Calculated properties

LDA gives a 4-layer stack of WS2 in AbA CaC BcB CbC stacking (sites lettered from the bottom, anions in capitals) (remark: not checked against measurements) a mean electrostatic potential at layer 2's atoms minus layer 1's (from the bottom) of 91.1 mV, a mean electrostatic potential at layer 3's atoms minus layer 2's (from the bottom) of 78.2 mV and a mean electrostatic potential at layer 4's atoms minus layer 3's (from the bottom) of -12.2 mV. rev-vdW-DF2 gives WSe2 (3 layers, stacking AbA/CaC/AbA) (sites lettered from the bottom, anions in capitals) (remark: not checked against measurements) a mean electrostatic potential at layer 2's atoms minus layer 1's (from the bottom) of 60.8 mV and a mean electrostatic potential at layer 3's atoms minus layer 2's (from the bottom) of -60.8 mV.